DFT results

Q: What does HSE give for Os_Ge in tetragonal GeO2 (charge +1, spin 3/2, about D2h symmetry, nucleus: O with 2 Ge at 1.90 to 1.95 Å and 1 Os at 1.93 Å, 1.93 Å from the atom with the most spin, mean of 4 alike) (remark: the ground state is unsure)?
A: The net p spin on the atom (in its PAW sphere) is 0.090 electrons.

Task: estimate the r2SCAN+rVV10//rev-vdW-DF2 result for the reaction CH3OH* → CH3* + OH* on Ir(211) precovered with 1.6 acac per nm² (1.82 nm² cell, acac: acetylacetonate) (remark: not checked against measurements; the layer has a lower arrangement that the search missed; the search may have missed a lower arrangement of the layer).
Answer: reaction energy (each species adsorbed separately) -0.90 eV